Calculated properties

Cu3Cr8GeS16 (space group R3m); DFT-r2SCAN; stiffness coefficient c11: 156 GPa; stiffness coefficient c12: 69.6 GPa; stiffness coefficient c13: 63.3 GPa; stiffness coefficient c33: 150 GPa; stiffness coefficient c44: 34.8 GPa; stiffness coefficient c14: -4.7 GPa
triclinic rubidium tetraborate (Rb2B4O7) (space group P-1); DFT-r2SCAN; stiffness coefficient c11: 85.1 GPa; stiffness coefficient c12: 41.7 GPa; stiffness coefficient c13: 25.6 GPa; stiffness coefficient c22: 67.5 GPa; stiffness coefficient c23: 19.6 GPa; stiffness coefficient c33: 122 GPa